DFT results

Compound, Symmetry, Functional, Result
PdSe2S4Br2, P-1, r2SCAN+rVV10, nearest neighbours (S–S) 2.03 Å; nearest neighbours (Se–S) 2.27 Å; nearest neighbours (Pd–Se) 2.41 Å; nearest neighbours (Pd–Br) 2.46 Å
Sc2ZrIr3, P4/mmm, r²SCAN, nearest neighbours (Sc–Ir) 2.78 Å; nearest neighbours (Zr–Ir) 2.83 Å
K2MgThTe4, P2/m, r2SCAN+rVV10, nearest neighbours (Mg–Te) 3.04 Å; nearest neighbours (Th–Te) 3.11 Å; nearest neighbours (K–Te) 3.44 Å
BaCa3Ge2, Pmc21, r²SCAN, nearest neighbours (Ca–Ge) 2.97 Å; nearest neighbours (Ba–Ge) 3.33 Å
Fe4Ni7Pd, P-1, r²SCAN, nearest neighbours (Fe–Ni) 2.40 Å; nearest neighbours (Ni–Ni) 2.46 Å; nearest neighbours (Ni–Pd) 2.52 Å
Pu2Hf2O5S2, I4/mmm, r²SCAN, nearest neighbours (Hf–O) 1.94 Å; nearest neighbours (Pu–O) 2.55 Å; nearest neighbours (Pu–S) 2.90 Å
IrPdPt6, P4/mmm, r²SCAN, nearest neighbours (Ir–Pt) 2.76 Å; nearest neighbours (Pt–Pt) 2.76 Å; nearest neighbours (Pd–Pt) 2.78 Å
AgAs3O8, C2/m, r²SCAN, nearest neighbours (As–O) 1.62 Å; nearest neighbours (Ag–O) 2.26 Å
La2Pt6ZnB, R-3m, r²SCAN, nearest neighbours (Pt–B) 2.11 Å; nearest neighbours (Pt–Zn) 2.58 Å; nearest neighbours (La–Pt) 3.05 Å
Rb4PaU3S12, Im-3m, r2SCAN+rVV10, nearest neighbours (U–S) 2.59 Å; nearest neighbours (Pa–S) 2.61 Å; nearest neighbours (Rb–S) 3.68 Å
Ca2PtSi3, Fmmm, r²SCAN, nearest neighbours (Pt–Si) 2.35 Å; nearest neighbours (Si–Si) 2.35 Å; nearest neighbours (Ca–Pt) 3.17 Å; nearest neighbours (Ca–Si) 3.17 Å
Ti4MnCu3, P4/mmm, r²SCAN, nearest neighbours (Ti–Mn) 2.56 Å; nearest neighbours (Ti–Cu) 2.63 Å
CuMnO2F2, Cmmm, r2SCAN+U+rVV10, nearest neighbours (Cu–O) 1.86 Å; nearest neighbours (Mn–O) 1.86 Å; nearest neighbours (Mn–F) 1.95 Å
CaPd2PtB, P4/mmm, r²SCAN, nearest neighbours (Pt–B) 2.09 Å; nearest neighbours (Pd–B) 2.16 Å; nearest neighbours (Ca–Pd) 3.01 Å
HgAsP, P1, r²SCAN, nearest neighbours (P–P) 2.21 Å; nearest neighbours (As–P) 2.36 Å; nearest neighbours (Hg–P) 2.52 Å; nearest neighbours (Hg–Hg) 2.95 Å
SrAlF5, P21/c, r²SCAN, nearest neighbours (Al–F) 1.77 Å; nearest neighbours (Sr–F) 2.49 Å
Mg4Pd5Sn, P4/mmm, r²SCAN, nearest neighbours (Mg–Pd) 2.74 Å; nearest neighbours (Pd–Sn) 2.82 Å
Mn3CrTe4, P-3m1, r²SCAN, nearest neighbours (Cr–Te) 2.85 Å; nearest neighbours (Mn–Te) 2.90 Å
Sc2NiGe2, P4/mbm, r²SCAN, nearest neighbours (Ni–Ge) 2.43 Å; nearest neighbours (Sc–Ge) 2.69 Å
K2CaZnP2, Ibam, r2SCAN+rVV10, nearest neighbours (Zn–P) 2.54 Å; nearest neighbours (Ca–P) 2.80 Å; nearest neighbours (K–P) 3.16 Å
BaCa2Mg2Ga2, R-3m, r²SCAN, nearest neighbours (Mg–Ga) 2.85 Å; nearest neighbours (Ca–Ga) 3.15 Å; nearest neighbours (Ba–Mg) 3.78 Å
ScPd4Cu, Cmmm, r²SCAN, nearest neighbours (Pd–Cu) 2.68 Å; nearest neighbours (Sc–Pd) 2.69 Å
BaAu5, R32, r²SCAN, nearest neighbours (Au–Au) 2.78 Å; nearest neighbours (Ba–Au) 3.14 Å
LaPt4Bi12, Im-3, r2SCAN+rVV10, nearest neighbours (Pt–Bi) 2.78 Å; nearest neighbours (La–Bi) 3.68 Å